compound & system & functional & remark & isotropic ⁶⁹Ga hyperfine coupling a [MHz] & axial ⁶⁹Ga hyperfine coupling b (A∥ = a + 2b) [MHz] \\
\hline
GaN & $\mathrm{As_{N}}$-$\mathrm{Ca_{Ga}}$ associate, charge +2, spin 1/2, about C1 symmetry, nucleus: Ga with 3 N at 1.88 to 1.89 Å, 2.79 Å from the atom with the most spin & DD-PBE0 on HSE06 geometries & the isotropic part lacks core polarization & -10.7 & 6.04 \\
monoclinic Ga$_2$O$_3$ & gallium-site vanadium, charge 0, spin 1, on the Ga site with 6 O at a mean 2.00 Å, about Cs symmetry, nucleus: Ga with 4 O at 1.83 to 1.86 Å, 3.43 Å from the atom with the most spin, mean of 2 alike & r2SCAN on HSE06 geometries & the isotropic part lacks core polarization; in a test radical the isotropic part was over 25% off the all-electron value & 8.26 & 0.61 \\